Computed values

## MgAl2B28 (P1)
r2SCAN meta-GGA results
bulk modulus: 196 GPa

## C10H11Cl2N3Pd (P-1, triclinic)
r²SCAN+rVV10 results
hole mass (at 19° from c): 4.2 m_e
hole mass (at 21° from the normal to the bc plane): 5.3 m_e